Computed values

Formula  Symmetry  Functional  Result
SrNiSb  P6₃/mmc, No. 194  r2SCAN meta-GGA  net moment 0.09 μB per atom
CuW₂N₃  P6₃/mmc, No. 194  r2SCAN meta-GGA  net moment 0.00 μB per atom
Zr₂Ge  I4/mcm, No. 140  GGA-PBEsol  density 7.26 g/cm³; states at Fermi level 0.49 per eV per atom
Rh₂Te₃  R3̄c, No. 167  PET-OMAD, Reuss's bound at 300 K (on a structure that the potential relaxed and DFT didn't)  Reuss bulk modulus at 300 K by a learned potential 97 GPa